Computed values

Crystal & Symmetry & Case & expt. & Functional & Remark & Result \\
\hline
cubic aluminum nitride(110) & No. 216 & slab thickness = 7.7 Å & AlN (P63mc): ionisation energy = 9.5 eV (air-exposed epitaxial film, unchanged after sputter and anneal, synchrotron ARUPS) & HSE06@PBE & - & ionisation energy 6.43 eV \\
CuPt-ordered In0.5Ga0.5As & No. 160 & indium-site zinc (Zn(In)), on 1 of 7 sublattice sites & - & PBE & - & theoretical energy separation between the highest filled and lowest empty states 0.000 eV \\
rhombohedral bismuth ferrite & No. 161 & iron-site titanium (Ti(Fe)), on 1 of 6 sublattice sites & - & PBEsol & - & substitution energy -4.73 eV \\
rutile WO2 & P42/mnm & (100) surface, 9.9 Å film & WO2 (P21/c): work function = 4.95 eV & PBEsol & - & electron work function 5.97 eV \\
NaLuS2 & R-3m & (11-20) surface, 7.7 Å film & - & PBEsol & - & EA 2.62 eV \\
barium iron tantalate & No. 123 & - & - & PBE & not the ground state & electronic density of states near the Fermi level (within about 0.4 eV) 0.194 states/eV per atom; spin polarization near the Fermi level -48.83 %; maximum site-projected spin moment 3.480 μ_B \\
hafnium tantalum carbide Hf2Ta3C5 & No. 166 & carbon-site nitrogen (N(C)) (site 2 of 3), 20% N-doped & - & PBEsol & - & unit-cell edge length a 3.175 Å; c lattice constant 38.83 Å; average distance from the dopant site to its 6 nearest neighbors 2.268 Å; atomic volume change ΔΩ/Ω_0 -0.896 % \\
scandium tantalate & No. 4 & - & - & PBEsol & - & volume 10.8 Å3/atom \\
tantalum molybdenum chromium nitride TaMo2CrN4 & No. 187 & neutral chromium monovacancy (V(Cr)), simulation box of 32 atoms & - & PBEsol & - & electronic density of states near the Fermi level (within about 0.4 eV) 0.393 states/eV per atom \\
bismuth bromide & No. 12 & two-dimensional (2D) nanosheet, 2-layer-thick film & - & LDA & - & theoretical bandgap 2.72 eV \\
α-beryllium iodide & No. 72 & beryllium-site boron (B(Be)), 10% B-doped & - & PBE+D3(BJ) & doubtful & total spin moment per cell 1 μ_B \\
InGaAlSb3 & P3m1 & (11-20) surface, 8.9 Å film & - & HSE06 & - & ionisation energy 5.08 eV \\